Calculations on monoclinic germanium (Ge) in C2/m, #12 with HSE06 yield a calculated band gap of 0.00 eV.